Calculations on the initial uptake of HfCl4 after the inhibitor butanal (100 Pa; a layer with a one-molecule gap in each cell wherever it stays) on bare Ru(0001) versus amorphous HfO2 with 6.7 OH per nm² (precursor at 10 Pa) with transition-state theory on rev-vdW-DF2//r2SCAN+rVV10 (no better than guessing on published processes) (remark: this method missed its lab check on sticking probabilities; first steps on ideal surfaces, not a film's selectivity; one patch of a glass that a learned potential made; this approach missed its lab check on selectivity; uptake on HfO2 is rough; uptake on Ru(0001) may be too high) yield a base-10 logarithm of the uptake rate on Ru(0001) relative to HfO₂ at 150 °C of 0.0, a base-10 logarithm of the uptake rate on Ru(0001) relative to HfO₂ at 250 °C of 0.0 and a base-10 logarithm of the uptake rate on Ru(0001) relative to HfO₂ at 350 °C of 0.0.